Computed values

We ran r2SCAN on Ru substituting for W at the coincidence interface of tetragonal WSi₂(110) with Si-terminated 3C-SiC(111) (substitutional solute on the W sublattice at 1.3 Å from the interfacial plane, 0.71 nm² per solute, 4:9 supercell matching, rotation 0.2°, in-plane strain in SiC of -1.7% and -2.5%) (remark: not checked against measurements; an idealized interface, with no sites tried inside the SiC) and found that its impurity segregation energy with respect to a substitutional lattice site in bulk WSi₂ (negative if bound) is -1.63 eV. When Si-for-W substitution at the (103)[010] symmetric tilt grain boundary in WSi₂ with the C11b structure (substituting for W on the boundary plane, one antisite atom per 1.00 nm²) is calculated with r2SCAN (remark: not checked against measurements), the impurity segregation energy with respect to a substitutional lattice site in bulk WSi₂ (negative if bound) is -0.43 eV.